Simulation summary

Q: What does r²SCAN+D3(BJ) give for ilmenite-type zinc metasilicate (No. 148) (at 5 GPa) (remark: without LO-TO splitting)?
A: The highest-frequency Γ mode without LO–TO splitting is 820 cm-1.